Calculated properties

When trigonal Co2Ga3 (P-3m1, No. 164) is calculated with r2SCAN meta-GGA, the cell volume per atom is 13.5 Å³ per atom.
When rhombohedral Hf2VIr3 (R-3m, No. 166) is calculated with r2SCAN meta-GGA, the ρ is 16.71 g/cm³, the energy relative to the most stable decomposition products is 37 meV atom⁻¹, the cohesive energy is 7.33 eV atom⁻¹ and the density of states at the Fermi level is 0.78 per eV per atom.
We ran r²SCAN+rVV10 on the (001) facet of tetragonal ZrNF (zirconium nitride fluoride) (P4/nmm, No. 129) and found that its semilocal ionisation potential IP = E_vac − EV is 8.07 eV and its electron affinity at the semilocal level is 6.02 eV.
We ran r²SCAN+rVV10 on cubic Rb2SeF6 (Fm-3m, No. 225) and found that its cell volume per atom is 17.1 Å³ per atom.
When NiThN2 (Cmcm) is calculated with r2SCAN meta-GGA (remark: the magnetic order is undecided), the magnetization M is 0.04 μB/atom.
We ran HSE06 hybrid DFT on Na5AuO2Se (P4/mmm) and found that its calculated minimum vertical gap between the valence and conduction bands is 3.02 eV.
We ran r2SCAN meta-GGA on cubic CaNi (Pm-3m, No. 221) and found that its magnetization M is 0.10 μB/atom.
We ran r2SCAN meta-GGA on the H interstitial (H(i)) in orthorhombic Y2AcPd (Pnma, No. 62) and found that its single-atom hydrogen binding energy in the host is 1.00 eV, its V(host + one H atom) − V(host) is 1.8 Å3 and its change in total magnetization of the cell upon insertion of one H atom is -0.70 Bohr magnetons.
We ran r2SCAN meta-GGA on HfOs (Pm-3m) and found that its magnetization M is 0.00 μB/atom.
When Cs2BeSiO4 (F-43m) is calculated with DD-r²SCANH with spin-orbit coupling, the calculated electronic band gap is 8.81 eV.
When trigonal SrThRu4 (P-3m1, No. 164) is calculated with DFT (PBE), the magnetization M is 0.00 μB/atom.
When tetragonal NaAgH2 (I-42d, No. 122) is calculated with HSE06 hybrid DFT, the calculated minimum vertical gap between the valence and conduction bands is 3.94 eV.